Simulation summary

crystal & space group & method & remark & result \\
\hline
VRhAs & No. 189 & DFT-r2SCAN & - & maximum ρλ over the transport axes 444 ×10⁻¹⁶ Ω m² \\
Cu3TeS & P21/m & r2SCAN+rVV10 & metallic, and in good metals electrons carry most of the heat & bulk/shear modulus ratio 3.34; longitudinal sound velocity v$_{L}$ 3.43 km/s; shear wave velocity 1.59 km/s; mean acoustic wave velocity 1.79 km/s; T$_{Debye}$ 203 K; amorphous limit of the lattice thermal conductivity 0.53 W/mK \\
PbSnPoSe & No. 160 & r2SCAN+rVV10 & - & electron effective mass m* 0.13 m₀ \\
La2SnTe & C2/c & DFT-HSE06 & - & calculated band gap 0.00 eV \\
ZnGa$_{2}$Al$_{3}$ & No. 2 & DFT-r2SCAN & - & DOS at E$_{F}$ 0.35 per eV per atom \\
Ba2AuSn & P4/mmm & DFT-r2SCAN & - & interband ε$_{2}$ at 3 eV 6.2; interband ε$_{2}$ at 5 eV 5.6 \\
Zr$_{2}$FeSi$_{2}$ & No. 71 & DFT-r2SCAN & - & avg. spin mag. moment per Fe (own + induced) 2.15 μ_B \\
C30H22N2S6 & P-1 & r2SCAN+rVV10 shifted to the HSE06 gap & - & index of refraction at 589 nm along a principal axis tilted 38° from b 1.59; refractive index at 589 nm in a direction 54° from the a axis 2.44; n at 589 nm along the indicatrix axis 50° from the crystallographic c axis 2.60 \\
Rb$_{2}$Ir$_{3}$NbO$_{12}$ & No. 5 & DFT-r2SCAN & - & avg. Bader charge (Rb) 0.92 e; avg. Bader charge (Ir) 2.29 e; avg. Bader charge (Nb) 2.86 e; avg. Bader charge (O) -0.97 e \\
CsYI$_{4}$ & No. 15 & r2SCAN+rVV10 & - & formation energy per atom -1.64 eV per atom \\
MgFeRhPt & No. 216 & DFT-r2SCAN & - & on-site magnetic moment m_Fe 3.50 μ_B; on-site magnetic moment m_Rh 0.70 μ_B; on-site magnetic moment m_Pt 0.33 μ_B \\
Ga$_{2}$Al$_{4}$O$_{9}$ & No. 165 & r2SCAN shifted to the HSE06 gap & - & absorption threshold for vertical transitions at α = 1 μm⁻¹ 6.72 eV; calculated absorption edge offset above E$_{g}$ 0.09 eV; absorption threshold for vertical transitions at α = 10 μm⁻¹ 7.33 eV; α at 589 nm (direct transitions only) 0.00 per μm; maximum theoretical PV efficiency for a 0.5-micrometer-thick absorber (direct absorption only) 0.0 % \\
Na$_{2}$PuSe$_{2}$S & No. 12 & DFT-r2SCAN & - & spontaneous magnetization 0.31 T \\
K$_{3}$TlIn$_{2}$Cl$_{6}$ & No. 12 & DFT-HSE06 & - & calculated minimum direct band gap 3.94 eV; calculated E$_{g}$ (with SOC) 3.83 eV; calculated minimum direct band gap with spin-orbit coupling 3.86 eV \\
MgRh$_{4}$CuGa$_{2}$ & No. 123 & DFT-r2SCAN & - & bulk elastic modulus 193 GPa \\
CCl$_{2}$F$_{2}$ & No. 43 & r2SCAN+rVV10 & - & V/N 18.8 Å³/atom \\